Calculated properties

Experimentally, Br3 Mn1 Rb1 (P63/mmc) has a density of 4 g/cm³ (CsNiCl3 type, X-ray diffraction). r²SCAN+rVV10 predicts that hexagonal Br3 Mn1 Rb1 (space group P6_3/mmc) has a density of 4.18 g cm⁻³, an E_hull (compound itself excluded from the hull) of -17 meV atom⁻¹ and a cohesion energy of 3.31 eV atom⁻¹.
r²SCAN gives NiMnS2 (space group I-42d) a ΔHf of -0.73 eV atom⁻¹.
GGA-PBE gives monoclinic Ag1 Br1 Cl4 (space group C2/c) a mean atomic volume of 31.1 Å³/atom.
HSE06 predicts that triclinic Cl1 Lu1 O4 W1 (space group P-1) has a theoretical energy band gap of 4.81 eV.
HSE06 predicts that C2N2S4 (space group C2) has a theoretical energy band gap of 3.61 eV.
r²SCANh predicts that triclinic Hf1 In1 O6 Ta1 (space group P-1) has a ΔHf of -2.99 eV atom⁻¹.
r²SCAN predicts that orthorhombic B2 O4 Zn1 (space group Pna2_1) has a theoretical energy band gap of 5.39 eV.
GGA-PBE predicts that MoNi4Pd4 (space group I4/mmm) has a ΔHf of -0.06 eV atom⁻¹.
HSE06 predicts that cubic Ni3 O4 Zn1 (space group Pm-3m) has a theoretical energy band gap of 3.70 eV.
r²SCAN gives BeIn2S4 (space group I-42m) a theoretical direct gap Eg^dir of 2.19 eV.
r²SCAN predicts that orthorhombic H3 Li2 Rh1 (space group Cmmm) has a density of 4.12 g cm⁻³, an E_hull (compound itself excluded from the hull) of 24 meV atom⁻¹, a cohesion energy of 3.02 eV atom⁻¹ and a DOS at the Fermi level of 0.13 per eV per atom.
GGA-PBE gives trigonal O2 Se1 Y2 (space group P-3m1) a density of 5.48 g cm⁻³, an E_hull (compound itself excluded from the hull) of -74 meV atom⁻¹ and a cohesion energy of 6.56 eV atom⁻¹.
r²SCAN predicts that tetragonal Ce1 O4 Th1 (space group P4/mmm) has a ΔHf of -3.95 eV atom⁻¹.
PET-MAD, in a cluster expansion on structures that the potential relaxed and DFT didn't gives tetragonal Al1 Li1 O4 Si1 (space group I-4) (pair: Al Si) (remark: or higher) a temperature at which the structure becomes fully disordered in a cluster expansion trained on machine-learning potential energies of 4000 K.
r²SCAN+U gives trigonal Ni3 O5 Si1 (space group P-31m) a magnetization M of 0.00 μB per atom.
r²SCAN predicts that CuBS3 (space group P21/c) has a density of 3.21 g cm⁻³, an E_hull (compound itself excluded from the hull) of 84 meV atom⁻¹ and a cohesion energy of 4.10 eV atom⁻¹.